Computed values

Formula	Symmetry	Case	Theory	Result
Pt5Al	P4/mmm	(110) surface plane, 5.9 Å film	DFT-LDA	work function 5.7 eV
TiHf2NbC4	R3m	neutral hafnium antisite on the niobium site, 32-atom cell	HSE	density of states N(E) averaged over approximately EF ± 0.4 eV 0.152 states/eV per atom
LaPt4	I4/mmm	-	GGA-PBEsol	elastic constant C33 208.6 GPa; elastic constant C44 23.12 GPa; highest Γ-point phonon frequency of the simulation cell 198.6 cm⁻¹; VRH Poisson's ratio 0.430; polycrystalline P-wave velocity 3.519 km/s; polycrystalline transverse sound velocity 1.235 km/s
HfMoN2	P312	V substituting for Mo (site 3 of 3), 1 in 9	r²SCAN	density of states N(E) averaged over approximately EF ± 0.4 eV 0.335 states/eV per atom